Simulation summary

1. α-quartz SiO<sub>2</sub>, Cu<sub>i</sub> defect, charge +2, spin 1/2, about C1 symmetry, nucleus: O with 2 Si at 1.63 to 1.66 Å, 2.44 Å from the atom with the most spin: HSE06 ¹⁷O isotropic hyperfine coupling constant -9.12 MHz, axial component of the ¹⁷O hyperfine tensor, (A∥ − A<sub>iso</sub>)/2 -2.58 MHz, ¹⁷O quadrupole coupling constant -4.80 MHz, electric field gradient asymmetry parameter 0.88, local spin population from Voronoi analysis 0.011 electrons, local s-channel spin population (PAW-sphere projection) 0.001 electrons
2. electron-induced loss of a singly charged hydrogen cation from gas-phase CHCl<sub>3</sub> leaving neutral CCl<sub>3</sub> and 2 free electrons: B2GP-PLYP-D3(BJ)//ωB97X-D3(BJ) (remark: this method's mean absolute error is over its lab check's limit) thermochemical threshold at 0 K 17.43 eV
3. gas-phase protolytic ligand exchange between MoCl5 and (CH3)2NNH2 forming Mo(CH3N(CH3)NH)Cl4 and HCl: ωB97M-V//ωB97X-D3(BJ) (remark: this method missed its lab check on transition metals' reaction enthalpies) Δ<sub>r</sub>H(298 K) -79.6 kJ mol⁻¹, reaction Gibbs energy Δ<sub>r</sub>G at 100 °C and 1 bar -68.4 kJ mol⁻¹, reaction Gibbs energy Δ<sub>r</sub>G at 200 °C and 1 bar -65.4 kJ mol⁻¹, reaction Gibbs energy Δ<sub>r</sub>G at 300 °C and 1 bar -62.6 kJ mol⁻¹, reaction Gibbs energy Δ<sub>r</sub>G at 400 °C and 1 bar -59.9 kJ mol⁻¹
4. bare monoclinic ZrO2(-111), Hf atom (in C6H18HfN3; bonded to 3 N, and to 3 O of the surface) of the adsorbed product of the step Hf(NMe2)4 → Hf(NMe2)3* + NMe2*, coverage 0.75 per nm²: PBEsol ΔSCF on r²SCAN+rVV10 geometries (remark: not checked against measurements; the product may have lower forms; less sure for a transition metal in a compound) Hf 4f7/2 BE shift vs. Hf coordinated by 4 N in a free TDMAH molecule 0.70 eV
5. gaseous Mo(CO)3, name: tricarbonylmolybdenum: B2GP-PLYP-D3(BJ)//ωB97X-D3(BJ) first vertical ionization energy 8.45 eV
6. quartz-type GeO<sub>2</sub>, Mo<sub>Ge</sub> defect: r²SCAN with HSE06 band edges (remark: a further charge may be stable) q<sub>max</sub> (stable charge states) 2 e, lowest stable charge state 0.00 e
7. 2×1-reconstructed Si(001), otherwise H-terminated, reaction Br* + H* → HBr(g) (recombinative desorption) at the two atoms of one dimer (Si-Br and Ge-H), 2.36 nm² cell: RPBE//r²SCAN+rVV10 (remark: r2SCAN+rVV10 missed its lab check on barriers; no saddle was found) E<sub>a</sub> 2.09 eV
8. non-crystalline In–Ga–Zn oxide with [In]:[Ga]:[Zn] = 1:3:2, O atom (bonded to 1 In and 2 Ga; 3.68 Å from the defect) at an O vacancy (charge +2; the missing O was bonded to 1 In, 1 Ga and 1 Zn; nearest metals In at 2.4 Å, Zn at 2.4 Å, Ga at 3.2 Å, Ga at 3.3 Å and In at 3.4 Å): LAK on r²SCAN geometries (remark: such values missed their lab check; a learned potential made the glass; includes a lasting rearrangement of the glass) nuclear quadrupole coupling constant C_Q of ¹⁷O 5.35 MHz
9. monoclinic HfO<sub>2</sub>, B<sub>i</sub> defect, charge -2, spin 1/2, about C1 symmetry, nucleus: O with 4 Hf at 2.12 to 2.27 Å, 2.64 Å from the atom with the most spin: HSE06 (remark: this charge is never the stable one) PAW-sphere p spin population of the atom 0.041 electrons
10. the reaction Al(CH3)F2* → Al(CH3)F* + F* on Al/Ni-terminated NiAl(110): harmonic transition-state theory on rev-vdW-DF2 (remark: this method missed its lab check on barriers) decadic logarithm of the forward rate coefficient in s⁻¹ at 200 °C 5.8, decadic logarithm of the forward rate coefficient in s⁻¹ at 300 °C 7.1, decadic logarithm of the forward rate coefficient in s⁻¹ at 400 °C 8.0, log10 of the reverse rate constant in s⁻¹ at 300 °C, per site at unit coverages 12.2, reactive sticking coefficient at 300 °C (log10) 0.0
11. skutterudite NiP<sub>3</sub>, r2SCAN structure: HSE06 + Boltzmann transport with a constant mean free path (remark: the same calculation in r2SCAN missed its lab check) Hall carrier density at 295 K from the absolute value of the average Hall coefficient 1.49 ×10²² cm⁻³, μ<sub>H</sub>/λ at 295 K (mean free path λ in nm) 1.94 cm2/V·s
12. Be:ZrO<sub>2</sub> in the antipolar Pbca phase, 3.12 cation% Be, with compensating V_O on 1.56% of O sites, stress-free, one quasi-random Zr31BeO63 cell: LDA (remark: not checked against measurements) calculated band gap E<sub>g</sub> (counting any defect levels) 3.73 eV
13. NH2NH adsorbed on Cu(111): rev-vdW-DF2 shortest N-Cu distance (adsorbate N, surface Cu) 2.00 Å, adsorbate N–H bond length 1.03 Å, d(N–N) in the adsorbate 1.45 Å
14. Si(111), with one OH on each top Si atom, etch step (*Si)3Si(OH) + HF(g) → (*Si)3SiF + H2O(g) (HF replacing OH), 1.15 nm² cell: ωB97M-V//r²SCAN+rVV10 (remark: r2SCAN+rVV10 missed its lab check on barriers) E(TS) − E(adsorbed state) 0.78 eV, transition-state energy vs. reactants at infinite separation 0.10 eV, energy barrier of the back reaction from the adsorbed products 0.70 eV
15. TaTiN<sub>2</sub> in I4<sub>1</sub>/amd, tetragonal, Al<sub>Ti</sub> defect, an ordered alloy: PBEsol on r²SCAN geometries (remark: not checked against measurements) Al impurity formation energy, referenced to bulk Al and bulk Ti 1.72 eV
16. reaction RuO(MeCp)* → Ru(MeCp)* + O* on Ru(0001): RPBE//rev-vdW-DF2 (remark: this method puts whole depositions too far uphill) ΔE<sub>rxn</sub> (species adsorbed separately) -0.62 eV
17. gaseous Ru(CO)4(SMe2), name: tetracarbonyl(dimethyl sulfide)ruthenium: binary-encounter-Bethe (BEB) theory on Hartree-Fock orbitals with an ωB97M-V threshold (remark: not checked against measurements; Hartree-Fock's electronic state may differ from DFT's) maximum total electron-impact ionization cross section 23.8 Å², electron energy E<sub>max</sub> at peak ionization cross section 86 eV
18. amorphous InGaO_x (In/Ga = 1/2), O atom (bonded to 2 In and 2 Ga; 3.71 Å from the defect) at interstitial H (charge +1; as a hydroxyl; nearest metals Ga at 2.4 Å, Ga at 2.4 Å, Ga at 2.7 Å, Ga at 2.8 Å and Ga at 3.0 Å): LAK on r²SCAN geometries (remark: such values missed their lab check; a learned potential made the glass; includes a lasting rearrangement of the glass; the sign means little, as η is near 1) nuclear quadrupole coupling constant C_Q of ¹⁷O 1.92 MHz
19. amorphous InZnO_x (In/Zn = 1/1), In atom (bonded to 6 O; 3.89 Å from the defect) at interstitial H (charge -1; as a hydroxyl; nearest metals In at 2.6 Å, In at 2.6 Å, Zn at 2.7 Å, In at 2.7 Å and In at 2.9 Å): LAK on r²SCAN geometries (remark: such values missed their lab check, which had only other elements; a learned potential made the glass; it may ionize in a larger cell; metals trap two of the electrons, and in HSE06 such forms are almost never as stable as charge +1) indium-115 quadrupolar coupling C_Q -135 MHz
20. gas-phase ion-pair formation e⁻ + Ti(OtBu)3 → Ti(OtBu)2⁺ + OtBu⁻ + e⁻: r²SCAN-D4//ωB97X-D3(BJ) (remark: not checked against measurements) thermochemical threshold at 0 K 8.97 eV
21. Rh in Fm-3m, cubic, freestanding (111) thin film (t = 0.88 nm), 4 atomic layers: RPBE on rescaled r²SCAN geometries (remark: this method missed its lab check on elements' work functions) WF 4.94 eV
22. C15 CaPd2 in Fd-3m, r2SCAN structure: HSE06 + Boltzmann transport with a constant mean free path (remark: the same calculation in r2SCAN missed its lab check) Hall carrier density at 295 K from the absolute value of the average Hall coefficient 0.621 ×10²² cm⁻³, μ<sub>H</sub>/λ at 295 K (mean free path λ in nm) 4.33 cm2/V·s
23. amorphous In-Ga oxide (In:Ga = 3:1), O atom (neighbours Ga at 1.82 Å (which has 4 O), In at 2.06 Å (5 O), In at 2.22 Å (6 O)), defect-free, quenched sample 4, 1 eV broadening, energy scale calibrated to ZnO's measured peak: r²SCAN with half a core hole (remark: such values missed their lab check; a learned potential made the glass) O K-edge XANES onset energy at σ = 0.25 Mb 531.71 eV, O K-edge XAS centroid (528–548 eV) 538.79 eV, O K-edge XANES peak energy (peak 1 of 3) 533.9 eV, hν at the 2nd of 3 O K-edge absorption maxima 538.5 eV, hν at O K-edge XAS peak 3 of 3 541.4 eV
24. cleavage of iodine from surface-bound SiHI<sub>2</sub>, with SiHI and I both staying adsorbed, on C54-TiSi<sub>2</sub>(111) terminated by silicon: optB88-vdW//rev-vdW-DF2 (remark: not checked against measurements) ΔE<sub>rxn</sub> (species adsorbed separately) -0.21 eV
25. a-InGaZnO<sub>4</sub> at a low density of 4.75 g/cm³, Zn atom (bonded to 4 O; 2.57 Å from the defect) at an O vacancy holding two H (charge +2; as one H on metal and a hydroxyl; the missing O was bonded to 1 In and 3 Zn; nearest metals Zn at 1.9 Å, In at 1.9 Å, Zn at 2.0 Å, Zn at 3.1 Å and Zn at 3.2 Å): r2SCAN (remark: such values missed their lab check; a learned potential made the glass) ⁶⁷Zn NQCC (C_Q) 20.6 MHz, quadrupolar asymmetry parameter η<sub>Q</sub> 0.47
26. α-PbO2-type TiO2 with 2 Al for Ti and 2 Sb for Ti in 8 formula units, lowest arrangement found, stress-free, space group C2/c: r²SCAN+rVV10 (remark: not checked against measurements; the α-PbO2-type cell's phonons weren't tested) shortest lattice parameter 4.492 Å, second-largest lattice parameter 4.918 Å, max(a, b, c) 5.475 Å, cell volume divided by the number of formula units 30.24 Å³, largest deviation of an atom from its ideal position 0.13 Å
27. amorphous Ga-Zn oxide (Ga:Zn = 1:2), Zn atom (bonded to 4 O; to 5 O without the defect; 3.85 Å from the defect) at an O vacancy holding one H (charge +1; as H on metal; the missing O was bonded to 2 Ga and 1 Zn; nearest metals Ga at 1.7 Å, Zn at 2.9 Å, Ga at 3.0 Å, Zn at 3.4 Å and Zn at 3.4 Å): LAK on r²SCAN geometries (remark: such values missed their lab check; a learned potential made the glass) ⁶⁷Zn NQCC (C_Q) -27.4 MHz
28. isolated neutral Al–Hf atom pair, lowest electronic state found, relative to the separate atoms: scalar-relativistic Hartree-Fock (remark: not checked against measurements) interatomic potential energy U(r) at r = 0.25 Å 8876.5 eV, interatomic potential energy U(r) at r = 0.3 Å 5619.9 eV, interatomic potential energy U(r) at r = 0.35 Å 3738.1 eV, interatomic potential energy U(r) at r = 0.4 Å 2595.2 eV, interatomic potential energy U(r) at r = 0.45 Å 1855.1 eV, interatomic potential energy U(r) at r = 0.5 Å 1346.7 eV
29. adsorbate-free Mo(110), Zr atom (bonded to 4 N) of intact adsorbed Zr(NMe2)4, coverage 0.89 per nm²: PBEsol ΔSCF on r²SCAN+rVV10 geometries (remark: its lab check passed, but had no case like this; its calibration, in a metal, may not carry over; less sure for a transition metal in a compound) E<sub>B</sub>(Zr 3d5/2) (E<sub>F</sub> = 0, calibrated to one experimental line) 179.64 eV
30. 4H-SiC, Ge<sub>Si</sub>–H<sub>i</sub>, 4H polytype, charge 0, spin 1/2, on the quasi-cubic site of Si, about Cs symmetry, nucleus: Si with 4 C at 1.89 to 1.91 Å and 1 H at 1.93 Å, 1.93 Å from the atom with the most spin: PBEsol on HSE06 geometries (remark: this charge is never the stable one; the isotropic part lacks core polarization) isotropic HFCC of ²⁹Si -39.0 MHz, ²⁹Si anisotropic HFCC A<sub>aniso</sub> (A∥ = A<sub>iso</sub> + 2A_aniso) 0.14 MHz
31. TaN in P-6m2, hexagonal, WC-type structure, in shear on (10-10) along [-12-10], other stresses relaxed: r2SCAN d(Ta–N) of the most stretched bond at shear strain γ = 17.5% 2.313 Å, d(Ta–N) of the most stretched bond at shear strain γ = 21% 2.329 Å, d(Ta–N) of the most stretched bond at shear strain γ = 24.5% 2.344 Å, d(Ta–N) of the most stretched bond at shear strain γ = 28% 2.354 Å, d(Ta–N) of the most stretched bond at shear strain γ = 31.5% 2.362 Å
32. amorphous In-Ga-Zn oxide (In:Ga:Zn = 3:1:2), In atom (with a share of the trapped electrons; neighbours O at 2.15, 2.22 and 2.49 Å; nearest metal Zn at 2.96 Å; 3.93 Å from the defect) at interstitial H (charge -1; as a hydroxyl; nearest metals Zn at 2.4 Å, Zn at 2.4 Å, Zn at 2.6 Å, In at 2.6 Å and In at 2.7 Å): HSE06 ΔSCF on r²SCAN geometries (remark: not checked against measurements; a learned potential made the glass; it may ionize in a larger cell; metals trap two of the electrons, and in HSE06 such forms are almost never as stable as charge +1; without the cell's charged background, about 0.2 eV higher per unit of positive charge) ΔE<sub>B</sub>(In 3d) with respect to the pristine-film In average -0.98 eV